As substituting for Ge (4-fold site) in InIr4Sr2Ge3 [C222, No. 21] (1 in 9) was studied in r2SCAN, where its DOS near EF (about ±0.4 eV) equals 0.433 states/eV per atom.
A neutral missing Al atom (site 2 of 3) in Al10Cu4Ru [I4/mmm, No. 139] (30-atom cell) was studied in BEEF-vdW, where its DOS near EF (about ±0.4 eV) equals 0.389 states/eV per atom.